## gaseous CF3NO, name: trifluoronitrosomethane
binary-encounter-Bethe (BEB) theory on G0W0 levels//ωB97X-D3(BJ) results
remark: not checked against measurements
electron-impact total ionization cross section (TICS) at 100 eV: 7.71 Å²
electron-impact total ionization cross section (TICS) at 200 eV: 7.12 Å²
electron-impact total ionization cross section (TICS) at 500 eV: 4.72 Å²
electron-impact total ionization cross section (TICS) at 1000 eV: 3.01 Å²

## polar Pca2₁ phase of Hf0.75Zr0.25O2 with 12.5 cat.% Sc and compensating vacancies on 3.12% of O sites, relaxed lattice parameters and positions (zero stress), one Hf21Zr7Sc4O62 SQS, no configurational averaging
r2SCAN+rVV10 results
effective coordination number of Sc: 6.2
mean bond distance of Sc to its bonded neighbours: 2.135 Å
effective coordination number of Hf: 6.6
mean bond distance of Hf to its bonded neighbours: 2.125 Å
effective coordination number of Zr: 6.5
mean bond distance of Zr to its bonded neighbours: 2.138 Å

## AlN (aluminum nitride), complex formed by a germanium substitutional on aluminum and a zirconium substitutional on aluminum (Ge_Al–Zr_Al), charge -1, spin 1/2, about Cs symmetry, nucleus: N with 3 Al at 1.86 to 1.90 Å and 1 Ge at 2.00 Å, 2.95 Å from the atom with the most spin
r2SCAN on HSE06 geometries results
e²Qq/h (¹⁴N): 0.91 MHz
Voronoi spin population of the atom: 0.031 electrons

## amorphous In-Zn-O with In:Zn = 1:5, O atom (neighbours Zn at 1.96 Å (which has 4 O), Zn at 2.00 Å (4 O), Zn at 2.12 Å (4 O), In at 2.24 Å (6 O)), quenched, defect-free, sample ID 6, 1 eV broadening applied, energy calibrant: measured ZnO peak
LAK with a full core hole on r2SCAN geometries results
remark: such values missed their lab check; a learned potential made the glass
O K-edge onset energy (σ = 0.25 Mb): 531.35 eV
intensity-weighted mean energy of the O K-edge absorption (528–548 eV): 538.34 eV
oxygen K-edge absorption peak energy (1st of 2 peaks): 533.2 eV
position of the 2nd of 2 oxygen K-edge absorption peaks: 539.0 eV

## Y adatom on Cu(111)
DFT (PBEsol) results
remark: the same calculation in r2SCAN+rVV10 missed its lab check on barriers
ΔE_hop, easy direction: 0.020 eV

## unsupported 8-cation-layer slab model of the (110) surface of cubic fluorite CeO2 (Fm-3m), after adsorption of 2 HCl per 42 Å² on each of the two surfaces
one-shot HSE06 on r2SCAN+rVV10 orbitals and geometries results
remark: not checked against measurements; sensitive to the arrangement of H
change in ionization potential relative to the bare film (from the bulk VBM, averaged over both surfaces): 2.21 eV

## an extra Zr atom in amorphous HfO2, mean over cells' lowest sites
r2SCAN+rVV10 on r2SCAN geometries results
remark: not checked against measurements; a learned potential made the glass; charge or spin leaves the guest in some cells; a charge between them is left out, as it didn't stay on the guest
(3+/1+) charge transition level above the VBM: 3.36 eV

## bare Mo(110), ordered monolayer of the alcohol C10H5F17O (R-OH → RO* + ½ H2, R = 1H,1H,2H,2H-perfluorodecyl), 2.38 molecules per nm², 1 per cell
optB88-vdW on rev-vdW-DF2 geometries results
remark: not checked against measurements; noisy by about 0.05 eV
work function of the bare surface: 4.85 eV

## monoclinic hafnium oxide, complex formed by a calcium substitutional on hafnium and an interstitial lithium atom (Ca_Hf–Li_i), charge state 0, total spin 1/2, approximate point group C1
PBEsol on HSE06 geometries results
remark: this charge is never the stable one
total spin population on the Ca atoms: 0.01 electrons
total spin population on the Hf atoms: -0.03 electrons
total spin population on the Li atoms: 0.00 electrons
total spin population on the O atoms: 1.02 electrons

## cubic InP (indium phosphide) [F-43m], Si_P substitutional defect at a 90° Shockley partial with P core, Burgers vector 1/6⟨112⟩, line along ⟨110⟩, glide plane (111), core structure: glide set, with the double-period reconstruction, one defect per 16.7 Å of line
r2SCAN meta-GGA results
remark: this method missed its lab check in Si; includes the potential of a charged line, which depends on the cell
E_b to the dislocation (q = -1, E_b > 0 attractive): 1.08 eV

## OH adsorbed on Si-terminated tetragonal WSi2(112) precovered with 14.5 O per nm², 1.24 nm² cell
r2SCAN+rVV10//rev-vdW-DF2 results
remark: the same calculation in rev-vdW-DF2 missed its lab check on clean surfaces; the surface itself rearranges; the layer rearranges into a higher form than its reference, and a lower one may exist; the layer has a lower arrangement that the search missed; may include a further rebuilding of the surface
ΔE_form (ref. H2O(g) and H2(g)): -1.90 eV
shift in adsorption energy vs. the clean surface (positive if weaker): -0.36 eV

## a-In–Ga–Zn–O with cation ratio In:Ga:Zn = 1:1:2, Zn atom (neighbours O at 1.83, 1.90 and 1.92 Å; nearest metal Zn at 2.84 Å; 2.75 Å from the defect) at an O vacancy (charge +2; the missing O was bonded to 2 In and 2 Zn; nearest metals Zn at 1.8 Å, In at 2.3 Å, In at 2.3 Å, Zn at 2.8 Å and Ga at 3.3 Å)
HSE06 on r2SCAN geometries results
remark: such values missed their lab check; a learned potential made the glass
⁶⁷Zn quadrupole coupling constant (C_Q): 56.9 MHz
asymmetry parameter of the nuclear quadrupole interaction: 0.47

## α-cristobalite SiO2(101) with 4.9 single silanols per nm², C atom (bonded to 3 H and Ga; one of 2 alike) of intact adsorbed GaMe2Cl, coverage 0.61 per nm²
r2SCAN on r2SCAN+rVV10 geometries results
Bader atomic charge q(C) in the electronic ground state: -0.41 e
Bader charge on core-ionised C, counting the hole's positive charge: -1.22 e
core-hole-induced increase in the adsorbate's Bader electron count (overestimates CT): 0.07

## bilayer of SnSSe (S-Sn-Se from the bottom) sliding from AbC AbC to AbC BcA stacking, anion positions in capital letters, lowest atomic plane first
DFT-LDA results
remark: not checked against measurements; the LDA lacks long-range dispersion
interlayer binding energy (AbC AbC stacking): 12.44 meV/Å²

## Al(CH3)3* → Al(CH3)2* + CH3* on Al-terminated NiAl(100)
harmonic transition-state theory on rev-vdW-DF2 results
remark: this method missed its lab check on barriers; it probably has a faster way to split; an earlier saddle may be higher
log10 of the forward rate constant in s⁻¹ at 200 °C: 12.4
log10 of the forward rate constant in s⁻¹ at 300 °C: 12.4
log10 of the forward rate constant in s⁻¹ at 400 °C: 12.4
log10 of the reverse reaction rate per site in s⁻¹ at unit coverages and 300 °C: 4.3
log10 γ at 300 °C, γ = reaction probability per gas-surface collision: 0.0

## F-43m BAs containing 5.7×10²⁰ cm⁻³ of Ge_As defects (1.56% of As sites), periodic dopants in the neutral charge state, lattice vectors of the r2SCAN-relaxed undoped host, spin-orbit effects omitted
LAK on r2SCAN geometries results
remark: not checked against measurements
shift of the valence band maximum on doping, referenced to the host atomic cores: 0.095 eV
spectral weight retained by the valence band edge: 96 %
Ge character at the top of the valence band: 3.0 %
ΔE_CBM (doped minus undoped, host cores aligned): 0.039 eV
remaining spectral weight at the bottom of the conduction band: 99 %
Ge contribution to the conduction band minimum: 0.4 %

## CdS [P63mc], wurtzite structure, in tension along [10-10], other stresses relaxed
r2SCAN meta-GGA results
transverse strain perpendicular to the loading direction and to [-12-10] at 15% tensile strain: -5.6 %
transverse strain perpendicular to the loading direction and to [-12-10] at 17.5% tensile strain: -7.1 %
transverse strain perpendicular to the loading direction and to [-12-10] at 19.4% tensile strain: -8.7 %
transverse strain perpendicular to the loading direction and to [-12-10] at 20% tensile strain: -9.4 %
transverse strain perpendicular to the loading direction and to [-12-10] at 20.3% tensile strain: -9.8 %

## cubic C (carbon) [Fd-3m], complex formed by a beryllium substitutional and a nitrogen substitutional (Be_C–N_C), charge +1, spin 1, about C3v symmetry, nucleus: C with 4 C at 1.49 to 1.55 Å, 1.49 Å from the atom with the most spin, mean of 3 alike
r2SCAN on HSE06 geometries results
remark: in a test radical the isotropic part was over 25% off the all-electron value
¹³C Fermi contact term a: -4.28 MHz
dipolar part of the ¹³C hyperfine interaction, (A∥ − A_iso)/2: 1.00 MHz

## beta-silicon nitride, complex formed by a titanium substitutional on silicon and a nitrogen monovacancy (Ti_Si–V_N), on N bonded to 3 Si at 1.73 Å on average, magnetization 0 μB per cell at charge +1 and 1 μB per cell at charge 0
HSE06 hybrid DFT results
remark: such barriers missed their lab check, and real ones can be far lower
ΔE_b for hole capture, q = 0 (classical, from potential energy curves along the configuration coordinate): 0.40 eV
Marcus barrier height for hole trapping at the defect with charge 0: 0.37 eV

## pristine Ru(0001), band of the symmetric Ru-O stretch of O bonded to C and two Ru (mixed with the skeletal bend at Ru bonded to O and 9 Ru; one mode per cell) at the reacting site after the step OMe* → H2C=O* + H* (earlier: OMe is adsorbed alone), 1.0 nm² surface cell
DFT (PBEsol) results
remark: such values missed their lab check in r2SCAN+rVV10; the product may have lower forms
wave number (harmonic): 431 1/cm

## a-In–Ga–Zn–O with cation ratio In:Ga:Zn = 4:2:3, O atom (bonded to 4 In; 2.38 Å from the defect) at an O vacancy holding one H (charge -1; as H on metal; the missing O was bonded to 3 In and 1 Zn; nearest metals In at 2.0 Å, In at 2.0 Å, Zn at 2.3 Å, In at 2.7 Å and Zn at 3.2 Å)
r2SCAN meta-GGA results
remark: not checked against measurements; a learned potential made the glass; it may ionize in a larger cell; metals trap two of the electrons, and in HSE06 such forms are almost never as stable as charge +1; without the cell's charged background, about 0.2 eV higher per unit of positive charge; with the core hole its sign may differ
initial-state O 1s core-level binding energy shift relative to the O average in the defect-free film: -0.20 eV
O 1s binding energy shift without final-state effects, relative to the same atom in the absence of the defect: -0.03 eV

## Si dangling bond with one back bond each to Ge, O and Si near the SiO2/Si0.5Ge0.5(001) interface (Si0.5Ge0.5 strained to Si), 0.7 Å into the Si0.5Ge0.5 from interface 2, total charge 0, reaction: Si• + HF → Si-F + H
RPBE results
remark: one path at one site in one model; the released atom ends up bonded, not free; an end point may not be fully relaxed; more than one step, with one saddle converged; the path dips below its end; not checked against measurements
E_a,rev: 1.09 eV

## a-In–Ga–Zn–O with cation ratio In:Ga:Zn = 2:3:1, O atom (bonded to 1 In, 1 Ga and 1 Zn; 3.86 Å from the defect) at interstitial H (charge -1; as H on metal; nearest metals Zn at 1.6 Å, Ga at 1.7 Å, Ga at 3.2 Å, Ga at 3.5 Å and Zn at 3.6 Å)
r2SCAN meta-GGA results
remark: not checked against measurements; a learned potential made the glass; usually not the lowest form at this charge; without the cell's charged background, about 0.2 eV higher per unit of positive charge; with the core hole its sign may differ
initial-state O 1s core-level binding energy shift relative to the O average in the defect-free film: -0.57 eV
O 1s binding energy shift without final-state effects, relative to the same atom in the absence of the defect: 0.09 eV

## gas-phase ligand exchange Cu(dmap)2 + AlCl3 → Cu(dmap)Cl + Al(dmap)Cl2, dmap: 1-dimethylamino-2-propoxide
ωB97X-D3(BJ) results
activation entropy at 298 K and 1 bar relative to the separated reactants on the doublet surface: -210.3 J/(mol K)
ΔZPVE from the separated reactants to the doublet TS: 8.9 kJ mol⁻¹

## C-type yttrium oxide, complex formed by a nitrogen substitutional on oxygen and a nitrogen substitutional on oxygen (N_O–N_O), charge +4, C1 symmetry, local vibrational mode: the only one, mainly a stretch of N-N
r2SCAN meta-GGA results
KE(N)/KE(mode) for one of the defect's two N atoms: 0.50
proportion of the vibrational mode's kinetic energy carried by the other atom of the defect's N pair: 0.50
angle of the mode eigenvector to a ⟨100⟩ axis at one of the defect's two nitrogen atoms: 19 degrees

## gas-phase ligand exchange Al(CH3)2Cl + Si(CH3)3(N(CH3)2) → Al(N(CH3)2)(CH3)Cl + Si(CH3)4
PW6B95-D3(BJ)//ωB97X-D3(BJ) results
remark: not checked against measurements
activation enthalpy at 298 K relative to the separated reactants on the singlet surface: 45.1 kJ mol⁻¹

## aqueous cleavage of the Si-C bond of SiF3-C6H5 (a cluster model of a low-k film, as made or after a plasma) by water, microsolvated by 3 additional waters, in pure water, associative channel
r2SCAN-D4/SMD//B3LYP-D4 results
remark: this method missed its lab check
Gibbs free energy of activation ΔG‡ at 25 °C for the greatest climb from the reactants or any previously reached minimum: 99.1 kJ mol⁻¹
log10 of the Eyring rate constant per bond (s⁻¹) in pure water at 25 °C: -4.6

## AlN with dual cation substitution by Li (12.5%) and Ta (12.5%) in the layered-hexagonal (h-BN-type) phase, layers held planar, relaxed lattice parameters and positions (zero stress), one Al36Li6Ta6N48 SQS, no configurational averaging
DFT-LDA results
remark: not checked against measurements
cell length a: 3.333 Å
lattice constant c: 4.186 Å

## a-In–Ga–Zn–O with cation ratio In:Ga:Zn = 2:1:1, Ga atom (bonded to 5 O; 2.57 Å from the defect) at interstitial H (charge +1; as a hydroxyl; nearest metals Ga at 2.4 Å, Ga at 2.6 Å, Ga at 2.8 Å, In at 3.1 Å and Zn at 3.1 Å)
HSE06 on r2SCAN geometries results
remark: such values missed their lab check; a learned potential made the glass
C_Q (e²qQ/h) of ⁷¹Ga: 9.1 MHz

## transport of a substitutional Ag atom with an accompanying vacancy on the Ru sublattice along the Σ3 (111)[1-10] symmetric tilt grain boundary of CsCl-prototype RuAl
RPBE results
remark: not checked against measurements
segregation energy relative to the same defect in bulk RuAl (negative = favourable): -1.17 eV

## Mg3CdTe4 [P-43m], Ru on Mg's site, an ordered alloy
DD-RSH-CAM results
remark: spin-orbit coupling matters here, and is left out; less sure for a partly filled d or f shell
(1+/0) charge transition level above the VBM: 0.63 eV
donor ionization energy (1+/0): 2.72 eV
acceptor ionization energy (0/1-): 2.09 eV
(0/1-) charge transition level below the CBM: 1.26 eV

## a Si vacancy with added 4 H near the interface of HfO2/SiO2 on Si(001), 3.0 Å into the Si from interface 1, the upper (001) face of Si against SiO2
HSE06 hybrid DFT results
remark: one site in one model; not checked against measurements
E_b(4 H), free-atom reference, positive if bound, E_F at E_C(Si): 11.70 eV